Simulation summary

| compound | system | theory | remark | result |
|---|---|---|---|---|
| gaseous WF4(NEtMe) | name: (ethylmethylamido)tetrafluorotungsten | ωB97M-V//ωB97X-D3(BJ) | not checked against measurements | adiabatic ionization potential 7.80 eV |
| amorphous indium gallium zinc oxide with an atomic ratio of In:Ga:Zn = 3:1:1 | O atom (of a hydroxyl; neighbours In at 2.20 Å (which has 5 O), In at 2.26 Å (5 O), In at 2.36 Å (4 O); H at 0.972 Å; 0.97 Å from the defect) at an O vacancy holding two H (charge +2; as one H on metal and a hydroxyl; the missing O was bonded to 2 In and 2 Zn; nearest metals In at 2.0 Å, Zn at 2.2 Å, In at 2.4 Å, Zn at 2.7 Å and Zn at 3.1 Å) | HSE06 ΔSCF on r2SCAN geometries | a learned potential made the glass; without the cell's charged background, about 0.2 eV higher per unit of positive charge | oxygen 1s core-level binding energy minus its mean value in the film without defects 2.02 eV |